Simulation summary

Formula & Symmetry & Method & Result \\
\hline
HfGe2 & I41/amd & r²SCAN & crystallographic density D_x 10.07 g/cm³; formation energy with respect to competing phases -20 meV atom⁻¹; atomization energy per atom 5.19 eV per atom; N(E_F) 0.27 per eV per atom \\
ordered Cu2Te0.5Se2.5 & Pmmn & r²SCAN & crystallographic density D_x 6.15 g/cm³; formation energy with respect to competing phases 101 meV atom⁻¹; atomization energy per atom 3.11 eV per atom; N(E_F) 0.64 per eV per atom \\
MgHfB2O6 & R-3 & r²SCAN & crystallographic density D_x 5.46 g/cm³; formation energy with respect to competing phases 5 meV atom⁻¹; atomization energy per atom 6.81 eV per atom \\
Sn2CaTlN2 & P-3m1 & r²SCAN+rVV10 & crystallographic density D_x 7.48 g/cm³; atomization energy per atom 3.89 eV per atom; N(E_F) 0.137 per eV per atom \\